Simulation summary

| crystal | system | theory | remark | full width at half maximum of the emission band at 0 K for hole capture at charge -1 [eV] |
|---|---|---|---|---|
| m-HfO2 | interstitial boron atom (B_i), net spin 1 μB at charge 0 and 0 μB at charge -1 | DD-r²SCAN | one charge is never the lowest (negative U); one vibration describes it poorly; the host also self-traps holes; such values missed their lab check | 0.42 |